First-principles data

HSE06@PBE predicts that AlAsN2O (010) (Cc, no. 9) (11.6 Å slab) has an ionization potential of 7.30 eV.

DFT (PBE) gives WTeMoO9 (Amm2, no. 38) a conduction-band effective mass of 0.34 m_0.

DFT (PBE) gives Fe4Ni3PdB8 (Cm) a mass density of 7.465 g/cc, an avg. NN distance rNN of 1.964 Å, a lattice constant a of 7.993 Å, a lattice parameter b of 6.193 Å, a lattice constant c of 5.325 Å and a β (conventional cell) of 90.89 deg.

WC gives a nanosheet of MnPtS4 an electron affinity (EA) of 5.57 eV.

DFT (PBEsol) gives a substitutional Pd impurity at the Pt site (site 2 of 8) in ordered PtGe0.5Si0.5 (Pm, no. 6) (1-in-16 replacement) an average DOS within approximately ±0.4 eV of the Fermi level of 0.261 states/eV per atom.

DFT (PBE) gives ordered In2S2Te0.5Se0.5 (P1, no. 1) a V/N of 25.1 Å³/atom.

DFT (PBEsol) predicts that LaYO3 (11-20) (P3m1, no. 156) (5.7 Å slab) has an avg. NN distance rNN of 2.198 Å, a slab thickness d between the centres of the outermost atoms of 4.397 Å and a shortest nearest-neighbor distance of 2.062 Å.

DFT (PBEsol) gives a neutral P vacancy in NbP (I41md, no. 109) (+1% biaxial strain in the (001) plane, 36-atom supercell) a mean radial displacement of the defect's first coordination shell (positive outward) of 0.014 Å and a largest displacement of a host atom of 0.056 Å.

optB88-vdW predicts that ZrS2 (100) (Pca21, no. 29) (9.6 Å slab) has an electron affinity (EA) of 3.36 eV.

DFT (PBEsol) predicts that the (010) surface of TiAl2 (Cmmm) (6.0 Å film) has a surface energy σ of 1.75 J m-2.

r2SCAN+D3(BJ) gives a nanosheet of ZrSe3 (P21/m, no. 11) (1-layer-thick film) a cleaving energy of 0.36 J m-2.

PBE+D3(BJ) gives a nanosheet of ZnSiS3 (R3m, no. 160) (1-layer-thick film) an avg. NN distance rNN of 2.307 Å, a thickness t measured between outermost atomic centres of 5.991 Å and a lattice constant a of 3.442 Å.